Simulation summary

GaInO4Zn [P2/m], Sn_{In}-v_{O} pair, cation-ordered cell, In site with 6 O neighbours (mean In–O 2.19 Å), O site with 1 Ga + 3 In neighbours (mean 2.15 Å), total moment 0 μB at q = +3 and 1 μB at q = +2, metastable configuration at q = +2
functional: hybrid DFT (HSE06)
remark: one charge is never the lowest (negative U); the pair isn't bound at some charges; one vibration describes it poorly; from an extrapolated curve; such barriers missed their lab check, and real ones can be far lower
electron capture barrier E_b (classical, CCD, initial charge state q = +3): 0.06 eV
activation barrier for capture of an electron at charge +3, Marcus model: 0.05 eV
Marcus activation energy for hole capture by the defect in charge state +2: 0.49 eV